Formula & Space group & System & Method & Remark & Result \\
\hline
GaAlN$_2$ & P3m1, #156 & biaxially strained by -3% in the (0001) plane & r²SCAN & - & computed VBM–CBM gap 3.08 eV \\
Li$_4$MnTeO$_6$ & C2, #5 & - & r²SCAN & - & net magnetization 0.00 μ_B/atom \\
cubic CaHfO$_3$ & - & - & GGA-PBE & - & conduction-band effective mass 0.52 m₀ \\
Ba$_2$SnPbO$_6$ & P4/mmm, #123 & under 10 GPa & GGA-PBEsol & - & lattice constant a 4.121 Å; lattice parameter c 8.251 Å; density 8.254 g/cm3; mean nearest-neighbour distance 2.208 Å; shortest Ba–X distance (X in the first shell) 2.887 Å; maximum distance from Ba to its first-shell neighbors 2.945 Å \\
Y$_3$ScO$_6$ & Cmc2$_1$, #36 & - & GGA-PBEsol & - & relative total energy (P3m1 phase taken as zero) -31.51 meV atom⁻¹ \\
YScGaN$_3$ & P3m1, #156 & - & GGA-PBE & - & conduction-band effective mass 0.36 m₀ \\
Cd$_2$HgZnS$_4$ & P3m1, #156 & uniaxially strained by -2% along [11-20] & Stillinger-Weber (force field) & - & mean atomic volume 23.3 Å³/atom \\
Lu6ZnInC2 & P4/mmm & +2.25% shear strain between [001] and [110] & PET-OMat-S (machine-learned potential) & - & strain energy E$_s$ 1.989 meV atom⁻¹; shear stress 1.327 GPa \\
2H-CuScO$_2$ & P6$_3$/mmc, #194 & - & MACE-MPA-0 (machine-learned potential) & - & C$_{44}$ 14.99 GPa; Hill-averaged Poisson ratio 0.366 \\
Sn2Hf2S7Se & P3m1 & - & SCAN & - & hole eff. mass (directional harmonic avg.) 0.575 m₀ \\
Tl$_2$Ga$_2$SeTe$_3$ & Fmm2, #42 & - & HSE & doubtful: the k-points may have missed a band edge, or a crossing of bands & computed VBM–CBM gap 0.71 eV \\
InF3 & R-3c & - & r²SCAN & - & C$_{44}$ 41.98 GPa; Hill-averaged Poisson ratio 0.147; polycrystalline P-wave velocity 3.333 km/s; transverse sound velocity v$_t$ of the polycrystalline aggregate 2.143 km/s; θ$_D$ from the mean sound velocity 286.6 K \\
ZrPtSb$_2$Br$_2$ & Pm, #6 & - & r²SCAN+rVV10 & - & computed VBM–CBM gap 0.00 eV \\
LaNi$_3$B$_2$ & P6/mmm, #191 & - & GGA-PBEsol & - & electronic DOS in a window of about ±0.2 eV centered on the Fermi energy 0.722 states/eV per atom \\
H$_4$MgO$_2$Cl$_2$ & C2/m, #12 & - & HSEsol & - & computed VBM–CBM gap 6.66 eV \\
W2SnS5Se & - & sheet & LDA & doubtful & electron affinity 5.58 eV \\
face-centered cubic Zr & - & - & LDA (VWN) & - & electronic DOS in a window of about ±0.2 eV centered on the Fermi energy 1.536 states/eV per atom; mean Fermi velocity ⟨v$_F$⟩ 4.784 10⁵ m/s \\
ScGe$_2$SbTe$_5$ & P3m1, #156 & biaxially strained by -3% in the (0001) plane & vdW-DF-cx & - & computed minimum vertical band gap 0.367 eV \\
Ti$_2$MnSn & Fm-3m, #225 & - & PET-OMat-S (machine-learned potential) & - & wavenumber of the lowest-lying optical phonon at the Brillouin zone centre (negative if imaginary) 46.84 cm^-1 \\
HfZrSe$_4$ & - & two-dimensional structure, uniaxial ε = +3% along the shortest lattice translation & r²SCAN & - & conduction-band effective mass 0.34 m₀ \\
Sc$_2$Bi$_2$AsCl & P3m1, #156 & - & PBE+D3(BJ) & - & mean atomic volume 25.2 Å³/atom \\
cubic KTaO$_3$ & - & - & GGA-PBEsol & - & wavenumber of the lowest-lying optical phonon at the Brillouin zone centre (negative if imaginary) 83.00 cm^-1 \\
W$_5$Mo & Cmmm, #65 & - & GGA-PBEsol & - & electronic DOS in a window of about ±0.2 eV centered on the Fermi energy 0.503 states/eV per atom \\
Sc$_2$Mn$_{21}$C$_6$ & Fm-3m, #225 & - & GGA-PBE & - & net magnetization 0.64 μ_B/atom \\
Ba$_4$PbZr$_5$O$_{15}$ & Cmmm, #65 & - & GGA-PBE & - & mean atomic volume 15.0 Å³/atom \\
MgZnO$_2$ & Ima2, #46 & +2.25% [010] uniaxial strain, lateral dimensions fixed & GGA-PBEsol & - & conduction-band effective mass 0.24 m₀ \\
W$_2$S$_3$Te & Pmc2$_1$, #26 & uniaxially strained by -3.6% along [100] & LDA & - & computed VBM–CBM gap 0.77 eV \\
LaOBiS$_2$ & - & two-dimensional structure & GGA-PBE & - & lattice constant a 4.037 Å; mean nearest-neighbour distance 2.528 Å; z$_{max}$ − z$_{min}$ of the atomic positions 11.20 Å; shortest S–X distance (X in the first shell) 2.502 Å; maximum distance from S to its first-shell neighbors 2.880 Å \\
Th3Pb2 & P4/mbm & - & GGA-PBEsol & - & heat of formation -0.31 eV atom⁻¹ \\
GaY4N5 & R3m & - & PET-OMat-S (machine-learned potential) & - & wavenumber of the lowest-lying optical phonon at the Brillouin zone centre (negative if imaginary) 42.14 cm^-1 \\
Ge$_2$SbBiTe$_5$ & P3m1, #156 & - & rev-vdW-DF2 & - & density 6.707 g/cm3; mean nearest-neighbour distance 3.018 Å; lattice constant a 4.303 Å; lattice parameter c 17.20 Å; mean Bi-site bond distance (CN = 6) 3.166 Å \\
L12 LaPd3 & Pm-3m & - & PET-MAD-S 1.6 (machine-learned potential) & - & wavenumber of the lowest-lying optical phonon at the Brillouin zone centre (negative if imaginary) 94.63 cm^-1 \\